Simulation summary

crystal	symmetry	system	measured	theory	remark	result
wurtzite GaN	P63mc	Mn on Ga's site next to interstitial F, in its lowest form at each charge	-	DD-r2SCAN	not checked against measurements	(+/0) thermodynamic transition level above the valence band edge 0.67 eV; d(E_T − E_V)/dp, +1/0 level 3 meV/GPa; d[E_C − ε(+1/0)]/dP 35 meV/GPa
B3 aluminium arsenide	-	titanium-on-aluminum substitution, most stable configuration of each charge state	-	HSE	not checked against measurements	(0/-) thermodynamic transition level above the valence band edge 1.68 eV; d(E_T − E_V)/dp, 0/-1 level 22 meV/GPa; d[E_C − ε(0/-1)]/dP -43 meV/GPa
B-niobia	-	gold interstitial	-	HSE	a lower state may be missing; spin-orbit coupling matters here, and is left out; less sure for a partly filled d or f shell; the host's gap is unsure; this method missed its lab check	(3+/+) thermodynamic transition level above the valence band edge 1.84 eV; (3+/+) thermodynamic transition level below the conduction band edge 2.24 eV
rhombohedral lanthanum aluminum oxide	-	lanthanum-site vacancy, total spin moment of 2 μB in the -1 charge state and 1 μB in the -2 charge state	-	HSE	-	(-/2-) thermodynamic transition level above the valence band edge 0.64 eV; (-/2-) thermodynamic transition level below the conduction band edge 4.82 eV
hexagonal germanium oxide	-	defect pair of a fluorine-on-oxygen substitution and a fluorine-on-oxygen substitution, most stable configuration of each charge state	-	DD-r2SCAN	the pair may not be bound; its two charges lie on unlike sites or axes; not checked against measurements	(2+/0) thermodynamic transition level above the valence band edge 4.38 eV; d(E_T − E_V)/dp, +2/0 level 30 meV/GPa; d[E_C − ε(+2/0)]/dP 18 meV/GPa
zinc-blende ZnS	F4̄3m, #216	antimony-on-zinc substitution	-	r2SCAN with HSE06 band edges	the host's gap may be too narrow	(2+/+) thermodynamic transition level above the valence band edge 0.54 eV; (2+/+) thermodynamic transition level below the conduction band edge 2.83 eV; (+/0) thermodynamic transition level above the valence band edge 2.20 eV; (+/0) thermodynamic transition level below the conduction band edge 1.18 eV; (0/-) thermodynamic transition level above the valence band edge 2.97 eV; (0/-) thermodynamic transition level below the conduction band edge 0.40 eV
monoclinic hafnium dioxide	P2₁/c, #14	iron interstitial, total spin moment of 2 μB in the 0 charge state and 1 μB in the -1 charge state	-	HISS	this method missed its lab check	(0/-) thermodynamic transition level above the valence band edge 6.00 eV; (0/-) thermodynamic transition level below the conduction band edge 0.58 eV
Mg3CdTe4	P-43m	Ni on Cd's site, an ordered alloy	-	DD-RSH-CAM	spin-orbit coupling matters here, and is left out; less sure for a partly filled d or f shell; this method missed its lab check	(0/-) thermodynamic transition level above the valence band edge 3.18 eV; (0/-) thermodynamic transition level below the conduction band edge 0.18 eV
Pd interstitial in a-HfO₂	-	lowest-energy site per supercell, averaged over supercells	-	r2SCAN+rVV10 on r2SCAN geometries	not checked against measurements; a learned potential made the glass	(2+/+) thermodynamic transition level above the valence band edge 1.54 eV; (+/0) thermodynamic transition level above the valence band edge 1.81 eV
Co interstitial in a-MgAl₂O₄	-	lowest-energy site per supercell, averaged over supercells	-	PBEsol on r2SCAN geometries	not checked against measurements; a learned potential made the glass; an electronic state is unsure	(+/0) thermodynamic transition level above the valence band edge 2.75 eV; (0/-) thermodynamic transition level above the valence band edge 3.30 eV
cubic lanthanum(III) oxide	Ia3̄, #206	fluorine interstitial	-	r2SCAN with HSE06 band edges	r2SCAN misplaces the host's 4f levels; a lower state may be missing; the guest may have taken a host atom's site; the host's gap may be too narrow; the carriers probably lie mostly on the host's atoms	(+/-) thermodynamic transition level above the valence band edge 1.03 eV; (+/-) thermodynamic transition level below the conduction band edge 3.90 eV
HfZrO4	Pc	N on O's site next to Sr on Hf's site, an ordered alloy, in its lowest form at each charge	-	DD-r2SCAN	not checked against measurements	(2+/+) thermodynamic transition level above the valence band edge 1.91 eV; d(E_T − E_V)/dp, +2/+1 level -17 meV/GPa; d[E_C − ε(+2/+1)]/dP 31 meV/GPa
cubic ordered Mg₀.₂₅Zn₀.₇₅Se	P4̄3m, #215	germanium-on-selenium substitution, alloy with ordered site occupancies	-	r2SCAN with HSE06 band edges	a charge may not be stable; the host's gap may be too narrow	(-/2-) thermodynamic transition level above the valence band edge 2.58 eV; (-/2-) thermodynamic transition level below the conduction band edge 0.06 eV
tetragonal zirconium orthosilicate	I4₁/amd, #141	defect pair of an aluminum-on-silicon substitution and a phosphorus-on-silicon substitution, most stable configuration of each charge state	-	DD-r2SCAN	not checked against measurements	(+/0) thermodynamic transition level above the valence band edge 1.11 eV; d(E_T − E_V)/dp, +1/0 level -5 meV/GPa; d[E_C − ε(+1/0)]/dP 32 meV/GPa
Dy2O3	Ia-3	Bi on Dy's site, on the 8a site with 6 O neighbours at a mean 2.28 Å	-	HSE	spin-orbit coupling matters here, and is left out; the host's gap may be too narrow; 4f levels left out	(2+/0) thermodynamic transition level above the valence band edge 1.86 eV; (2+/0) thermodynamic transition level below the conduction band edge 3.60 eV; (0/2-) thermodynamic transition level above the valence band edge 4.78 eV; (0/2-) thermodynamic transition level below the conduction band edge 0.69 eV
InGaZnO4	P2/m	Al on Ga's site next to interstitial O, with its cations ordered, net spin 1 μB at charge +1 and 0 μB at charge 0	-	DD-r2SCAN	-	(+/0) thermodynamic transition level above the valence band edge 1.27 eV; (+/0) thermodynamic transition level below the conduction band edge 2.82 eV
adatom of H on free-standing monolayer ZrNCl (β)	-	-	-	dielectric-dependent range-separated hybrid r2SCAN	depends on the cell's size; the same atoms are lower as another defect; such values missed their lab check	(+/0) thermodynamic transition level above the valence band edge 2.91 eV; (+/0) thermodynamic transition level below the conduction band edge 0.97 eV; ε(+1/0) − E_vac -5.06 eV; (0/-) thermodynamic transition level above the valence band edge 3.57 eV; (0/-) thermodynamic transition level below the conduction band edge 0.31 eV; ε(0/-1) − E_vac -4.40 eV
zinc-blende gallium(III) arsenide	F4̄3m, #216	defect pair of a copper-on-gallium substitution and a gallium-on-arsenic antisite, most stable configuration of each charge state	-	HSE	-	(-/2-) thermodynamic transition level above the valence band edge 0.63 eV; d(E_T − E_V)/dp, -1/-2 level 14 meV/GPa; d[E_C − ε(-1/-2)]/dP 103 meV/GPa
4H-carborundum	-	defect pair of a magnesium-on-silicon substitution and the fluorine interstitial, Si_k site, net magnetic moment 2 μB when the charge is +1 and 1 μB when it is 0	-	DD-r2SCAN	the spin is unsure	(+/0) thermodynamic transition level above the valence band edge 0.64 eV; (+/0) thermodynamic transition level below the conduction band edge 2.86 eV
diamond-cubic Ge	Fd-3m	Cd on Ge's site, in its lowest form at each charge	Ge (Fd-3m): defect level above the valence band 0.05 eV (for Cd, acceptor)	DD-r2SCAN	-	(0/-) thermodynamic transition level above the valence band edge 0.07 eV; d(E_T − E_V)/dp, 0/-1 level 2 meV/GPa; d[E_C − ε(0/-1)]/dP 47 meV/GPa
cubic magnesia	Fm3̄m, #225	tin-on-magnesium substitution, total spin moment of 1 μB in the +1 charge state and 0 μB in the 0 charge state	-	HISS	one charge is never the lowest (negative U); this method missed its lab check	(+/0) thermodynamic transition level above the valence band edge 5.09 eV; (+/0) thermodynamic transition level below the conduction band edge 2.72 eV
c-elemental silicon	-	defect pair of a substitutional zinc impurity and the oxygen interstitial, total spin moment of 1 μB in the -1 charge state and 0 μB in the -2 charge state	-	r²SCAN	the pair isn't bound at some charges; this method missed its lab check	(-/2-) thermodynamic transition level above the valence band edge 0.73 eV; (-/2-) thermodynamic transition level below the conduction band edge 0.05 eV
H_ad–Y_Mo complex, free-standing 2H-phase MoS₂ single layer	-	-	-	r2SCAN+rVV10	the same atoms are lower as another defect; such values missed their lab check	(+/0) thermodynamic transition level above the valence band edge -0.10 eV; (+/0) thermodynamic transition level below the conduction band edge 1.86 eV; ε(+1/0) − E_vac -6.26 eV; (0/-) thermodynamic transition level above the valence band edge 0.85 eV; (0/-) thermodynamic transition level below the conduction band edge 0.92 eV; ε(0/-1) − E_vac -5.31 eV
ZnTe	F-43m	interstitial Fe	-	HSE	a lower state may be missing; spin-orbit coupling matters here, and is left out; less sure for a partly filled d or f shell; a charge may not be stable; the guest may have taken a host atom's site; this method missed its lab check	(+/0) thermodynamic transition level above the valence band edge 1.91 eV; (+/0) thermodynamic transition level below the conduction band edge 0.42 eV; (0/-) thermodynamic transition level above the valence band edge 2.01 eV; (0/-) thermodynamic transition level below the conduction band edge 0.32 eV